Calculated properties

We ran r²SCAN+rVV10 on a single Co adatom on a coherently strained Ta bilayer on a substrate of Mo(110) (remark: functionals disagree on its spin; the added element's arrangement is assumed) and found that its d$_{min}$(adatom–Ta) at the saddle point of the lowest-energy hopping path is 2.45 Å, its height above the topmost atom of the clean surface at the saddle point of the lowest-barrier hop is 1.95 Å, its Bader charge at the transition state for the most favourable hop is -0.33 e and its absolute Hirshfeld spin moment of the adatom at the saddle point of the easiest hop is 1.92 μ_B.

We ran r²SCAN+rVV10 on a single Cl adatom on bare TaC(100) and found that its d$_{min}$(adatom–Ta) at the saddle point of the lowest-energy hopping path is 2.79 Å, its height above the topmost atom of the clean surface at the saddle point of the lowest-barrier hop is 2.24 Å, its Bader charge at the transition state for the most favourable hop is -0.69 e and its absolute Hirshfeld spin moment of the adatom at the saddle point of the easiest hop is 0.00 μ_B.

When a single Co adatom on Ta(110) with Mg in a quarter of its top layer is calculated with r²SCAN+rVV10 (remark: functionals disagree on its spin; the added element's arrangement is assumed), the d$_{min}$(adatom–Ta) at the saddle point of the lowest-energy hopping path is 2.35 Å, the height above the topmost atom of the clean surface at the saddle point of the lowest-barrier hop is 1.44 Å, the Bader charge at the transition state for the most favourable hop is -0.54 e and the absolute Hirshfeld spin moment of the adatom at the saddle point of the easiest hop is 2.02 μ_B.